At the r²SCAN+rVV10 level, TiMn₂Ga (Fm3̄m) (remark: doubtful) shows a computed bandgap energy of 0.00 eV.

According to r²SCAN+SOC, NaCuC2 (P4/mmm) has a mean atomic volume of 17.0 Å^3/atom.

According to HSE06, Mg₅SeS₂Te₂ (Imm2) has a computed bandgap energy of 2.57 eV.

At the r2SCAN level, LiIr2Ge2 (I4/mmm) shows an E_form of -0.39 eV atom⁻¹.